DFT results

[RPA@r2SCAN] CoSnGe (F-43m, No. 216): alloy formation enthalpy from the Fm-3m parent compounds CoSn2 and CoGe2 = 46.31 meV/atom